Crystal & Method & Result \\
\hline
monolayer PbBi2Te4 stacked on monolayer PtS2 & HSE06 with r2SCAN's spin-orbit shift & calculated band gap of PtS2 2.62 eV \\
tetragonal YSi2 (001) on top of Ca3Ti2O7 (100) & r2SCAN+rVV10 & shortest nearest-neighbour distance across the interface 1.74 angstrom; interfacial dipole energy 3.00 eV \\